Simulation summary

tetragonal BaTiO3, under biaxial strain of -3.6% in the (001) plane, other dimensions fixed by GGA-PBE -> static dielectric constant ε0 46.2 [observed: unstrained BaTiO3 (P4mm): static permittivity = 1200 (298 K)]